We ran PBEsol on Cs3Sc2AlSb3H3 (R3) and found that its second-order elastic constant C33 is 23.37 GPa, its second-order elastic constant C44 is 10.53 GPa, its polycrystalline Poisson's ratio ν (Hill average) is 0.326, its polycrystalline P-wave velocity is 2.929 km/s, its transverse elastic wave velocity in the polycrystal is 1.489 km/s and its ΘD (elastic) is 158.5 K.
We ran PBEsol on strontium platinum selenide (Sr2PtSe) (P4/mmm) and found that its second-order elastic constant C33 is 109.1 GPa, its second-order elastic constant C44 is 16.50 GPa, its polycrystalline Poisson's ratio ν (Hill average) is 0.274, its polycrystalline P-wave velocity is 3.526 km/s, its transverse elastic wave velocity in the polycrystal is 1.968 km/s and its ΘD (elastic) is 213.1 K.
When PtCo3Al4 intermetallic (P4/mmm) is calculated with HSE06, the second-order elastic constant C33 is 323.2 GPa, the second-order elastic constant C44 is 119.8 GPa, the polycrystalline Poisson's ratio ν (Hill average) is 0.245, the polycrystalline P-wave velocity is 6.658 km/s, the transverse elastic wave velocity in the polycrystal is 3.869 km/s and the ΘD (elastic) is 559.4 K.
We ran PBEsol on Sc2CuSi2 (P4/mbm) and found that its second-order elastic constant C33 is 199.2 GPa, its second-order elastic constant C44 is 105.3 GPa, its polycrystalline Poisson's ratio ν (Hill average) is 0.234, its polycrystalline P-wave velocity is 6.984 km/s, its transverse elastic wave velocity in the polycrystal is 4.115 km/s and its ΘD (elastic) is 537.1 K.
We ran PBEsol on TiSiO4 (P63mc) and found that its second-order elastic constant C33 is 160.7 GPa, its second-order elastic constant C44 is 22.75 GPa, its polycrystalline Poisson's ratio ν (Hill average) is 0.397, its polycrystalline P-wave velocity is 8.946 km/s, its transverse elastic wave velocity in the polycrystal is 3.696 km/s and its ΘD (elastic) is 454.7 K.
We ran PBEsol on Mg2HfGeSe6 (R3) and found that its second-order elastic constant C33 is 87.24 GPa, its second-order elastic constant C44 is 20.86 GPa, its polycrystalline Poisson's ratio ν (Hill average) is 0.349, its polycrystalline P-wave velocity is 4.003 km/s, its transverse elastic wave velocity in the polycrystal is 1.927 km/s and its ΘD (elastic) is 226.5 K.
We ran PBEsol on scandium titanium boride (ScTi2B6) (P6/mmm) and found that its second-order elastic constant C33 is 440.8 GPa, its second-order elastic constant C44 is 250.9 GPa, its polycrystalline Poisson's ratio ν (Hill average) is 0.113, its polycrystalline P-wave velocity is 11.59 km/s, its transverse elastic wave velocity in the polycrystal is 7.657 km/s and its ΘD (elastic) is 1208 K.
When barium copper arsenide (BaCuAs) (P6_3/mmc) is calculated with PBEsol, the second-order elastic constant C33 is 86.89 GPa, the second-order elastic constant C44 is 35.55 GPa, the polycrystalline Poisson's ratio ν (Hill average) is 0.244, the polycrystalline P-wave velocity is 4.148 km/s, the transverse elastic wave velocity in the polycrystal is 2.413 km/s and the ΘD (elastic) is 275.4 K.
We ran PBEsol on potassium lanthanum telluride (KLaTe2) (R-3m) and found that its second-order elastic constant C33 is 37.33 GPa, its second-order elastic constant C44 is 17.41 GPa, its polycrystalline Poisson's ratio ν (Hill average) is 0.259, its polycrystalline P-wave velocity is 3.151 km/s, its transverse elastic wave velocity in the polycrystal is 1.797 km/s and its ΘD (elastic) is 177.4 K.
We ran AM05 on YCu2Al3 intermetallic (P6/mmm) and found that its second-order elastic constant C33 is 229.6 GPa, its second-order elastic constant C44 is 86.41 GPa, its polycrystalline Poisson's ratio ν (Hill average) is 0.208, its polycrystalline P-wave velocity is 6.448 km/s, its transverse elastic wave velocity in the polycrystal is 3.915 km/s and its ΘD (elastic) is 508.3 K.
When Sc3NiGa2Al3 (P-62m) is calculated with PBEsol, the second-order elastic constant C33 is 177.6 GPa, the second-order elastic constant C44 is 102.7 GPa, the polycrystalline Poisson's ratio ν (Hill average) is 0.197, the polycrystalline P-wave velocity is 6.774 km/s, the transverse elastic wave velocity in the polycrystal is 4.162 km/s and the ΘD (elastic) is 534.9 K.
We ran HSE06 on calcium nickel platinum nitride (Ca2NiPtN) (P4/mmm) and found that its second-order elastic constant C33 is 310.4 GPa, its second-order elastic constant C44 is 33.54 GPa, its polycrystalline Poisson's ratio ν (Hill average) is 0.275, its polycrystalline P-wave velocity is 4.835 km/s, its transverse elastic wave velocity in the polycrystal is 2.696 km/s and its ΘD (elastic) is 344.3 K.
We ran PBEsol on ZrTiBSe (P-6m2) and found that its second-order elastic constant C33 is 283.5 GPa, its second-order elastic constant C44 is 132.6 GPa, its polycrystalline Poisson's ratio ν (Hill average) is 0.217, its polycrystalline P-wave velocity is 6.769 km/s, its transverse elastic wave velocity in the polycrystal is 4.070 km/s and its ΘD (elastic) is 538.1 K.
We ran PBEsol on strontium magnesium hydride (SrMg2H6) (P-31m) and found that its second-order elastic constant C33 is 54.34 GPa, its second-order elastic constant C44 is 24.43 GPa, its polycrystalline Poisson's ratio ν (Hill average) is 0.270, its polycrystalline P-wave velocity is 5.680 km/s, its transverse elastic wave velocity in the polycrystal is 3.188 km/s and its ΘD (elastic) is 451.6 K.
When Ca3MgCu2 intermetallic (P4/mmm) is calculated with BEEF-vdW, the second-order elastic constant C33 is 36.50 GPa, the second-order elastic constant C44 is 15.92 GPa, the polycrystalline Poisson's ratio ν (Hill average) is 0.293, the polycrystalline P-wave velocity is 4.038 km/s, the transverse elastic wave velocity in the polycrystal is 2.184 km/s and the ΘD (elastic) is 244.5 K.
When Hf3Ru3BP2 (P-62m) is calculated with PBEsol, the second-order elastic constant C33 is 343.9 GPa, the second-order elastic constant C44 is 149.7 GPa, the polycrystalline Poisson's ratio ν (Hill average) is 0.277, the polycrystalline P-wave velocity is 5.838 km/s, the transverse elastic wave velocity in the polycrystal is 3.243 km/s and the ΘD (elastic) is 445.8 K.
We ran LDA on As2SSe2 (R-3m) and found that its second-order elastic constant C33 is 46.08 GPa, its second-order elastic constant C44 is 23.50 GPa, its polycrystalline Poisson's ratio ν (Hill average) is 0.231, its polycrystalline P-wave velocity is 4.074 km/s, its transverse elastic wave velocity in the polycrystal is 2.411 km/s and its ΘD (elastic) is 288.5 K.
We ran PBEsol on Ta2Ti4C3N3 (P3m1) and found that its second-order elastic constant C33 is 602.7 GPa, its second-order elastic constant C44 is 112.7 GPa, its polycrystalline Poisson's ratio ν (Hill average) is 0.265, its polycrystalline P-wave velocity is 7.659 km/s, its transverse elastic wave velocity in the polycrystal is 4.332 km/s and its ΘD (elastic) is 665.3 K.
When K2ZrF6 (dipotassium hexafluorozirconate) (P-31m) is calculated with PBEsol, the second-order elastic constant C33 is 40.34 GPa, the second-order elastic constant C44 is 19.88 GPa, the polycrystalline Poisson's ratio ν (Hill average) is 0.311, the polycrystalline P-wave velocity is 4.141 km/s, the transverse elastic wave velocity in the polycrystal is 2.169 km/s and the ΘD (elastic) is 274.9 K.
We ran PBEsol on KRbCa2AsSb (P4mm) and found that its second-order elastic constant C33 is 33.96 GPa, its second-order elastic constant C44 is 5.56 GPa, its polycrystalline Poisson's ratio ν (Hill average) is 0.298, its polycrystalline P-wave velocity is 3.338 km/s, its transverse elastic wave velocity in the polycrystal is 1.791 km/s and its ΘD (elastic) is 180.2 K.
We ran WC on Li5Pt intermetallic (P4/mmm) and found that its second-order elastic constant C33 is 25.91 GPa, its second-order elastic constant C44 is 20.02 GPa and its polycrystalline Poisson's ratio ν (Hill average) is 0.276.
We ran PBEsol on zirconium vanadium copper nitride (ZrV2CuN) (P4/mmm) and found that its second-order elastic constant C33 is 416.3 GPa, its second-order elastic constant C44 is 56.67 GPa, its polycrystalline Poisson's ratio ν (Hill average) is 0.319, its polycrystalline P-wave velocity is 6.772 km/s, its transverse elastic wave velocity in the polycrystal is 3.489 km/s and its ΘD (elastic) is 492.9 K.
When LuGeS (P4/nmm) is calculated with PBEsol, the second-order elastic constant C33 is 165.5 GPa, the second-order elastic constant C44 is 40.49 GPa, the ħω_p (directional average) is 5.738 eV, the in-plane Drude plasma frequency is 6.935 eV, the unscreened plasma frequency along c is 1.608 eV and the ρ0λ averaged over transport directions is 15.22 10⁻¹⁶ Ω m².
When SnCd2SSe2 (P3m1) is calculated with PBEsol, the second-order elastic constant C33 is 96.00 GPa, the second-order elastic constant C44 is 33.85 GPa, the polycrystalline Poisson's ratio ν (Hill average) is 0.315, the polycrystalline P-wave velocity is 4.054 km/s, the transverse elastic wave velocity in the polycrystal is 2.105 km/s and the ΘD (elastic) is 247.8 K.
We ran PBEsol on CaZnAsF (P4/nmm) and found that its second-order elastic constant C33 is 91.77 GPa, its second-order elastic constant C44 is 29.41 GPa, its polycrystalline Poisson's ratio ν (Hill average) is 0.280, its polycrystalline P-wave velocity is 4.729 km/s, its transverse elastic wave velocity in the polycrystal is 2.613 km/s and its ΘD (elastic) is 337.7 K.
When tungsten titanium boride (W2TiB2) (P4/mbm) is calculated with PBEsol, the second-order elastic constant C33 is 581.8 GPa, the second-order elastic constant C44 is 238.8 GPa, the polycrystalline Poisson's ratio ν (Hill average) is 0.210, the polycrystalline P-wave velocity is 6.790 km/s, the transverse elastic wave velocity in the polycrystal is 4.112 km/s and the ΘD (elastic) is 606.4 K.
When La3TeS2 (P-3m1) is calculated with HSE06, the second-order elastic constant C33 is 104.6 GPa, the second-order elastic constant C44 is 59.16 GPa, the polycrystalline Poisson's ratio ν (Hill average) is 0.288, the polycrystalline P-wave velocity is 4.532 km/s, the transverse elastic wave velocity in the polycrystal is 2.472 km/s and the ΘD (elastic) is 271.0 K.
When La2Cu intermetallic (P-3m1) is calculated with PBEsol, the second-order elastic constant C33 is 64.51 GPa, the second-order elastic constant C44 is 19.73 GPa, the unscreened plasma frequency along c is 4.657 eV, the ρλ along the c-axis is 11.28 10⁻¹⁶ Ω m², the polycrystalline Poisson's ratio ν (Hill average) is 0.327 and the polycrystalline P-wave velocity is 2.684 km/s.
We ran PBEsol on Cs2CaCl2I2 (I4/mmm) and found that its second-order elastic constant C33 is 26.56 GPa, its second-order elastic constant C44 is 2.77 GPa, its polycrystalline Poisson's ratio ν (Hill average) is 0.306, its polycrystalline P-wave velocity is 2.589 km/s, its transverse elastic wave velocity in the polycrystal is 1.368 km/s and its ΘD (elastic) is 133.9 K.
We ran PBEsol on PtAl4Ga intermetallic (P4/mmm) and found that its second-order elastic constant C33 is 140.1 GPa, its second-order elastic constant C44 is 65.25 GPa, its ħω_p (directional average) is 5.407 eV, its in-plane Drude plasma frequency is 5.628 eV, its unscreened plasma frequency along c is 4.934 eV and its ρ0λ averaged over transport directions is 15.31 10⁻¹⁶ Ω m².
We ran PBEsol on tantalum vanadium aluminum nitride (Ta2VAlN2) (P4/nmm) and found that its second-order elastic constant C33 is 266.0 GPa, its second-order elastic constant C44 is 123.4 GPa, its polycrystalline Poisson's ratio ν (Hill average) is 0.267, its polycrystalline P-wave velocity is 5.988 km/s, its transverse elastic wave velocity in the polycrystal is 3.376 km/s and its ΘD (elastic) is 492.4 K.
We ran HSE06 on zirconium nickel arsenide (ZrNiAs) (P6_3/mmc) and found that its second-order elastic constant C33 is 216.7 GPa, its second-order elastic constant C44 is 92.11 GPa, its polycrystalline Poisson's ratio ν (Hill average) is 0.284, its polycrystalline P-wave velocity is 5.947 km/s, its transverse elastic wave velocity in the polycrystal is 3.263 km/s and its ΘD (elastic) is 431.8 K.